We ran r²SCAN on a neutral O interstitial in Pd5Cu4 (I4/mmm) (27-atom cell, Cu-rich) (remark: doubtful) and found that its defect formation enthalpy ΔH$_{f}$ is 0.1 eV. We ran HSE06 on a neutral Ti vacancy in Ti2FeIr2CuAl2 (P-4m2) (32-atom cell, from the pure elements) (remark: doubtful: it includes the strain energy of another functional's geometry) and found that its defect formation enthalpy ΔH$_{f}$ is 3.7 eV. When the (0001) surface of AmCl3 (P63/m) (8.2 Å film) is calculated with GGA-PBEsol (remark: doubtful), the computed band-gap energy is 0.0 eV. When a (100)-oriented surface of YAgSe$_{2}$ (P$\bar{4}$2$_{1}$m, no. 113) (13.2 Å slab) is calculated with r²SCAN, the surface energy σ is 0.6 J/m^2.